Computed values

compound & space group & method & remark & energy relative to the composition-weighted average of MgTe and MgS in their F-43m forms [meV/atom] \\
\hline
Mg6TeS5 & Cm, no. 8 & DFT-HSE06 & doubtful: it includes the strain energy of another functional's geometry & 25.19 \\